First-principles data

compound	space group	case	measured	functional	remark	result
tetragonal Al₃CoNiRu	P4mm	+1% biaxial strain in the (001) plane	-	r²SCAN	-	DOS within ~0.2 eV of E_F 0.352 states/eV per atom; isotropically averaged Drude plasma energy 4.112 eV; in-plane Drude plasma frequency 4.396 eV; directionally averaged resistivity–mean free path product 16.02 10⁻¹⁶ Ω m²; basal-plane ρλ 13.30 10⁻¹⁶ Ω m²; c-axis resistivity–mean free path product 27.12 10⁻¹⁶ Ω m²
tetragonal AsIn₄NPSb	I4̄	-	-	PET-OMat-S (machine-learned potential)	-	min. optical phonon freq. at Γ (imag. as negative) 54.27 cm-1
monoclinic cadmium orthogermanate	C2/m	-	-	r2SCANh	-	computed lowest direct bandgap 1.915 eV
rhombohedral ordered MgS₀.₈Te₀.₂	R3m	-	-	r²SCAN	-	computed lowest direct bandgap 1.866 eV
rhombohedral MnRu	R3̄m	-	-	HSE06	not the ground state; doubtful	V/N 12.0 Å^3/atom
tetragonal BaBiCaF	P4/nmm	-	-	r²SCAN	-	cell length a 4.994 Å; unit cell dimension c 9.819 Å; ρ 5.497 g/cm3; mean nearest-neighbour distance 2.950 Å
tetragonal AsBr₂Ca₃I	P4/mmm	-	-	PBEsol+D3(BJ)	-	computed band-gap energy 1.36 eV
delafossite silver indium oxide	R3̄m	+1.2% uniaxial strain along [1-100]	-	rMS-RPBEl	-	strain energy 0.651 meV/atom; uniaxial normal stress (compression negative) 1.412 GPa
cubic AgMg₂Pt	Fm3̄m	-	-	r²SCAN	-	cell length a 6.424 Å; ρ 8.806 g/cm3; mean nearest-neighbour distance 2.782 Å
rhombohedral ordered MoS₁.₇₅Te₀.₂₅	R3m	-	-	PET-MAD-S 1.6 (machine-learned potential)	-	V/N 19.1 Å^3/atom
open-framework silicon (Si24)	-	+0.8% uniaxial strain along [010]	-	HSE06	-	min. optical phonon freq. at Γ (imag. as negative) 61.70 cm-1
2H-tantalum diselenide	-	-1.6% uniaxial strain along [1-100]	-	r2SCAN+D3(BJ)	-	min. optical phonon freq. at Γ (imag. as negative) 17.15 cm-1
BeZn3TeS3	R3m	-	-	HSE12	-	elastic tensor component C13 40.45 GPa; elastic tensor component C33 137.8 GPa; elastic tensor component C44 33.03 GPa; ν_H 0.281; polycrystalline longitudinal elastic wave velocity v_l 5.256 km/s; transverse sound velocity v_t of the polycrystalline aggregate 2.902 km/s
tetragonal AgIr₂Sc₃	P4/mmm	-	-	LDA	doubtful	DOS within ~0.2 eV of E_F 0.454 states/eV per atom
cubic PdRuV₆	Pm3̄	-	-	PBEsol	-	formation enthalpy -0.22 eV/atom
orthorhombic TaW₂	Cmmm	-	-	PBEsol	-	formation enthalpy -0.10 eV/atom
tetragonal AlLiMg₂Se₄	I4̄	-	-	PET-MAD-S 1.6 (machine-learned potential)	-	formation enthalpy -1.36 eV/atom
Y2Rh2In	Immm	-	-	PBEsol+DMFT	-	largest lasting magnetic moment of any d shell in the paramagnetic regime 0.023 μ_B; largest instantaneous d-shell magnetic moment 1.179 μ_B; ratio of the quasiparticle effective mass to the band mass 1.045
hexagonal BeNaSb	P6̄m2	-	-	MN12-L	-	computed band-gap energy 0.29 eV
hexagonal ruthenium sesquisilicide	P6₃/mmc	-	-	HSE06	-	DOS within ~0.2 eV of E_F 0.396 states/eV per atom
TiAg5	P4/mmm	on the lattice of ZrAg5	-	HSE06	-	magnetic moment per atom 0.24 μ_B/atom
Fe4Co5	I4/mmm	-	-	PBEsol	-	ρ 8.860 g/cm3; mean nearest-neighbour distance 2.435 Å; cell length a 7.445 Å; unit cell dimension c 3.504 Å; mean bond length between the Co site and its 12 nearest neighbours 2.467 Å
Sn3GeSe8	C2	-	-	WC	-	electron band mass 0.16 m_0
CoNi3	P4/mmm	-	CoNi3 (Fm-3m): ordered moment 1.9 μB (for Co, neutron diffraction)	r²SCAN	-	DOS within ~0.4 eV of E_F 1.023 states/eV per atom; near-E_F spin polarization -72.39 %; maximum atom-resolved spin moment 1.962 μ_B